O vacancy plus F close to the interface between monoclinic-phase HfO2(001) and amorphous SiO2, 2.5 Å into the monoclinic HfO2 from interface 1; hybrid DFT (HSE06) (remark: one site in one model; not checked against measurements); binding energy (positive if bound) relative to interstitial F 3.4 Å into the monoclinic HfO2 (Fermi level at the VBM of monoclinic HfO2): 3.68 eV; binding energy (positive if bound) relative to interstitial F 3.4 Å into the monoclinic HfO2 (Fermi level at mid-gap of monoclinic HfO2): 3.68 eV; binding energy (positive if bound) relative to interstitial F 3.4 Å into the monoclinic HfO2 (Fermi level at the CBM of monoclinic HfO2): -1.41 eV